DFT results

| Compound | Case | Theory | Remark | Result |
|---|---|---|---|---|
| Ti(NMe2)4 adsorbed on hydroxylated β-Ga2O3(010), with 5.8 terminal OH and 5.8 bridging OH per nm² | coverage 0.73 per nm², intact | r2SCAN+rVV10 | partly dissociated, with a bond stretched by over 18%; at best metastable, as a reacted form is lower in r2SCAN+rVV10 | net Bader charge on the adsorbate 0.16 e; vacuum level shift on adsorption -0.31 eV |
| adsorbed CH on NiSi(111) (mixed Ni/Si termination, O precoverage 13.0 nm⁻²) | 1.16 nm² cell | rev-vdW-DF2 | the surface itself rearranges; the layer rearranges into a lower form than its reference; the layer has a lower arrangement that the search missed; may include a further rebuilding of the surface | net Bader charge on the adsorbate -1.63 e; work function change on adsorption -0.11 eV; highest harmonic wavenumber of the adsorbate 2985 cm-1 |